DFT results

According to DFT (LDA), CO2 (carbon dioxide) (Pa-3, no. 205) (at 8 GPa) has an electron effective mass of 3.87 m_e.

According to GLLB-SC, Mg4SSe3 (Amm2, no. 38) (+3.6% biaxial strain parallel to (001)) has an electron effective mass of 0.25 m_e.

At the r2SCAN+rVV10 level, SnS2O8 (C2/m, no. 12) shows an electron effective mass of 0.74 m_e.

According to r2SCAN+D3(BJ), Sc2S2Se (R-3m, no. 166) has an electron effective mass of 0.82 m_e.

At the rSCAN level, GaS (R-3m) (at 2 GPa) shows an electron effective mass of 0.47 m_e.

At the r2SCAN-L level, the barium bismuth aluminum oxide BaBi2Al2O7 (R32, no. 155) shows an electron effective mass of 0.90 m_e.

According to DFT-r2SCAN, Pb5MgSeTe5 (P3m1, no. 156) has an electron effective mass of 0.25 m_e.

According to rev-vdW-DF2, MoW3Te8 (Imm2) (+2% biaxial strain in the (010) plane) has an electron effective mass of 0.62 m_e.

According to rVV10, C14H20MnN2S10 (P-1, no. 2) (remark: doubtful) has an electron effective mass of 3.44 m_e.

At the DFT-r2SCAN level, KGaGeO4 (I-4) shows an electron effective mass of 0.44 m_e.

According to DFT-PBEsol, SrLaPSe (R3m) has an electron effective mass of 0.35 m_e.

According to DFT-r2SCAN, YBO3 (yttrium borate) (R-3c, no. 167) has an electron effective mass of 1.13 m_e.